gas-phase dissociation TiF4(PMe3) → TiF4 + PMe3 | B2GP-PLYP-D3(BJ)//ωB97X-D3(BJ) (remark: not checked against measurements) | bond strength (BDE, 0 K): 0.75 eV
CH on CoSi2(110) with mixed Co/Si termination, 1.21 nm² surface supercell | rev-vdW-DF2 (remark: not checked against measurements; the surface itself rearranges) | average formation energy per adsorbate with respect to CH4 and H2 gases, 9.9 adsorbates/nm²: 1.35 eV | average formation energy per adsorbate with respect to CH4 and H2 gases, 12.4 adsorbates/nm²: 1.70 eV
nickel monoaluminide (NiAl) in Pm-3m, No. 221, F trapped at a vacancy of Ni, F coordinated by 2 Al, vacancy formation energy included, F referenced to F2 gas and removed Ni to elemental Ni | r²SCAN (remark: not checked against measurements) | solution energy without ZPE correction: -0.77 eV | ZPE-corrected solution energy: -0.77 eV
reaction Cu(dmap)* → Cu* + dmap* on Al-terminated θ-CuAl2(001), dmap: 1-dimethylamino-2-propoxide | RPBE//rev-vdW-DF2 (remark: the saddle has no imaginary mode on a rigid slab; the surface itself rearranges) | ETS − EIS, with the adsorbed reactant as initial state: 0.42 eV
Hf(HI)(NH)I2 on Hf/N-terminated HfN(100) | optB88-vdW//rev-vdW-DF2 (remark: the same calculation in rev-vdW-DF2 missed its lab check; the program warned about an electronic state) | formation energy ΔEf with respect to solid hafnium and gaseous HI, NH3 and H2: -7.21 eV
the reaction MoNI3* → MoI3* + N* on Mo/N-terminated β-Mo2N(001) | harmonic transition-state theory on RPBE//rev-vdW-DF2 (remark: the barrier may be far too high, as the path may not begin at the reactant's lowest pose; only an estimate, as no saddle converged) | log10 of the reverse rate constant in s⁻¹ at 300 °C, per site at unit coverages: 7.3
clean Ru(0001) surface, reaction Ru(dmbd)(CO)3 → C9H9O3Ru* + H* (by C-H scission; Ru(dmbd)(CO)3 = tricarbonyl(2,3-dimethylbutadiene)ruthenium) at a full inhibitor layer of acetylacetone (enol) (bound by Hacac → C5H7O2* + ½ H2; 2.5 per nm²), 1.57 nm² supercell, gas pressure 10 Pa | transition-state theory on r2SCAN+rVV10 (remark: not checked against measurements; a product has no bond to the surface, and might desorb; an unconfirmed saddle; assumes that the H is carried off; its electronic state is in doubt; with estimated vibrations) | log₁₀ of the net reaction rate per surface site (s⁻¹) at 150 °C, side reactions ignored: -14.9 | log₁₀ of the net reaction rate per surface site (s⁻¹) at 250 °C, side reactions ignored: -12.6 | log₁₀ of the net reaction rate per surface site (s⁻¹) at 350 °C, side reactions ignored: -11.0
a free-standing (-111) film of 5 cation layers cut from monoclinic (P21/c) Hf0.5Zr0.5O2, Hf and Zr in alternate planes, with 4 H2O taken up on each face per 44 Å² cell | LDA on r2SCAN+rVV10 geometries (remark: the same calculation in r2SCAN+rVV10 missed its lab check) | E_surf (mean of both faces, relative to the crystal and free H2O at 0 K): -0.8 J/m2 | binding energy per adsorbed H2O relative to the pristine film (negative for favorable binding): -1.492 eV
InGaZnO4 (amorphous, low density, 4.75 g/cm³), O atom (bonded to 2 Ga and 1 Zn; 3.13 Å from the defect) at an O vacancy (charge +2; the missing O was bonded to 1 In, 1 Ga and 1 Zn; nearest metals In at 2.3 Å, Zn at 2.4 Å, Ga at 2.7 Å, Zn at 2.9 Å and Zn at 3.5 Å) | r²SCAN (remark: such values missed their lab check; a learned potential made the glass; includes a lasting rearrangement of the glass) | nuclear quadrupole coupling constant C_Q of ¹⁷O: 4.07 MHz | asymmetry ηQ of the quadrupole coupling tensor: 0.54
anatase titanium dioxide in I41/amd, No. 141, Sb_Ti center | HSE | d_min(Sb–O), q = +1: 1.96 angstrom | antimony displacement from the lattice site in the +1 charge state: 0.00 angstrom
bare Mo(110), surface Mo atom (bonded to 10 Mo, and to N of the adsorbate; 0.1 Å above the adsorbate-free surface's top heavy atom; one of 2 alike) beside intact adsorbed NH2, coverage 0.89 per nm² | PBEsol ΔSCF on r2SCAN+rVV10 geometries | Mo 3d5/2 core-electron binding energy (CEBE) from EF on a scale anchored to one measured line: 227.80 eV | Mo 3d5/2 core-level shift with respect to the substrate line: -0.10 eV
ZrO2 in the polar orthorhombic phase (space group Pca2_1, No. 29) with uncompensated V_O on 3.12% of O sites, (001) thin film biaxially strained by -2%, Zr32O62 simulation cell | r2SCAN+rVV10 | mean net Bader charge of Zr: 2.61 e | mean net Bader charge of O: -1.35 e
gaseous (cyclopentadienyl)indium (InCp), In atom (bonded to 5 C), molecule in isolation | r2SCAN ΔSCF on r2SCAN+rVV10 geometries (remark: its lab check passed, but lacked some of these elements) | In 3d5/2 CLS w.r.t. In bound to 3 C in gaseous Me3In: 0.15 eV | initial-state part of the In 3d5/2 shift (relative to In bonded to 3 C in gaseous InMe3): 0.11 eV | final-state (screening) part of the In 3d5/2 shift (relative to In bonded to 3 C in gaseous InMe3): 0.04 eV
amorphous SiO2 with 4.1 OH per nm², (1-ethyl-1,4-cyclohexadiene)(ethylbenzene)ruthenium adsorbed, 1.45 nm² cell | transition-state theory on ωB97M-V//r2SCAN+rVV10 (remark: not checked against measurements; one patch of a glass that a learned potential made; the reference surface relaxed to a lower form; the slab has a lower form) | activation energy for molecular desorption from the Arrhenius equation at 250 °C: 1.23 eV | decadic logarithm of the molecular desorption rate constant in s⁻¹ at 150 °C: 4.1 | decadic logarithm of the molecular desorption rate constant in s⁻¹ at 250 °C: 6.9 | decadic logarithm of the molecular desorption rate constant in s⁻¹ at 350 °C: 8.8 | decadic logarithm of the molecular desorption rate constant in s⁻¹ at 450 °C: 10.1
amorphous Al2O3 with 7.2 F per nm², Si atom (bonded to 3 H and N) of intact adsorbed SiH3(NiPr2), coverage 0.90 per nm² | HSE06 ΔSCF on r2SCAN+rVV10 geometries (remark: its lab check passed, but had no case like this; one small patch, and a learned potential made the glass; the surface is metastable, as it has a lower form; a bond of the surface opens) | Si 2p3/2 core-electron binding energy (CEBE) from the adsorbate-free substrate's vacuum level on a scale anchored to one measured line: 107.87 eV
Tl on Pd's site in amorphous Pd78Cu6Si16, mean over sites | PBEsol on r2SCAN geometries (remark: not checked against measurements; a learned potential made the glass) | substitutional energy with respect to bulk thallium and bulk palladium: 0.56 eV